First-principles data

Compound & Space group & Method & Average volume per atom [A^3/atom] \\
\hline
CoNiGeSi & #25 & r2SCAN meta-GGA & 12 \\
Cd₅HgSeTe₅ & #1 & Stillinger-Weber (force field) & 33 \\
Ti2CN & Pmmn & PET-MAD-S 1.6 (machine-learned potential) & 10 \\
t-barium tetrafluorostannate & - & rev-vdW-DF2 & 17 \\